DFT results

Crystal & Space group & System & Functional & Conduction-band effective mass [mₑ] \\
\hline
ordered In$_{0.5}$Al$_{1.5}$O$_3$ & No. 146 & - & r²SCAN & 0.39 \\
In$_2$GaAl$_3$N$_6$ & No. 157 & -2.4% uniaxial strain parallel to [0001] & GGA-PBE & 0.18 \\